HSE06 predicts that As_S (site 2 of 4) in SnBi4S7 (space group P-3m1, #164) (substituted fraction x = 1/21) (remark: doubtful: it includes the strain energy of another functional's geometry) has a substitution energy of 1.20 eV. r2SCAN+D3(BJ) predicts that Cl_I (site 3 of 3) in Ba4PI5 (space group P-1, #2) (substituted fraction x = 1/15) (remark: doubtful: it includes the strain energy of another functional's geometry) has a substitution energy of -0.90 eV. HSE06 predicts that Zn_Ni in Y2NiGe3 (space group P6/mmm, #191) (substituted fraction x = 1/4) (remark: doubtful) has a substitution energy of 1.37 eV. LDA+SOC gives Y_U in U2Co2In (space group P4/mbm, #127) (substituted fraction x = 1/12) (remark: doubtful: it includes the strain energy of another functional's geometry) a substitution energy of -1.09 eV. r2SCAN predicts that Sb_Sn in Zr6AuSn (space group Pm-3, #200) (substituted fraction x = 1/4) has a substitution energy of -0.32 eV. r2SCAN+D3(BJ) gives Y_Hf in HfSe3 (space group P21/m, #11) (substituted fraction x = 1/8) a substitution energy of -0.25 eV. r2SCAN predicts that Bi_Po in Cd2SPo (space group I-42d, #122) (substituted fraction x = 1/8) has a substitution energy of 1.63 eV. PBEsol predicts that Nb_Sn in chalcopyrite ZnSnP2 (substituted fraction x = 1/8) has a substitution energy of 0.80 eV. MACE-MPA-0 (machine-learned potential) predicts that Sb_Ge (site 2 of 7) in Y4Ge7 (space group P21, #4) (substituted fraction x = 1/28) (remark: doubtful: the cells may differ in a second way, such as a distortion that only some of them made, so their differences needn't come from the stated change) has a substitution energy of 0.20 eV. LDA predicts that Zr_Sc in ScCu2Si2 (space group I4/mmm, #139) (substituted fraction x = 1/5) (remark: doubtful: it includes the strain energy of another functional's geometry) has a substitution energy of 0.09 eV. OFR2 predicts that Hg_Ga (site 6 of 6) in In2Ga6P7As (space group R3m, #160) (substituted fraction x = 1/18) (remark: doubtful: it includes the strain energy of another functional's geometry) has a substitution energy of 1.83 eV. HSE06 predicts that C_N (next to 1 Hf and 5 Ti) in HfTi5N4 (space group P-1, #2) (substituted fraction x = 1/12) has a substitution energy of 1.42 eV. r2SCAN+D3(BJ) predicts that Bi substituting for Te (site 3 of 3) in In4Ga2Te3Se3 (space group P3m1) (1 in 9) has a substitution energy of 1.53 eV. PBEsol gives Sn_Al (next to 1 Al) in Ca5Al4 (space group C2/m, #12) (substituted fraction x = 1/16) a substitution energy of -1.34 eV. PET-OMAD-S (machine-learned potential) predicts that Cl_Te in Bi2O2Te (space group I4/mmm, #139) (substituted fraction x = 1/5) has a substitution energy of -1.12 eV. PET-OMat-S (machine-learned potential) predicts that Rh_Sc (8-fold site) in Sc5Si3 (space group P63/mcm, #193) (substituted fraction x = 1/20) has a substitution energy of 0.21 eV.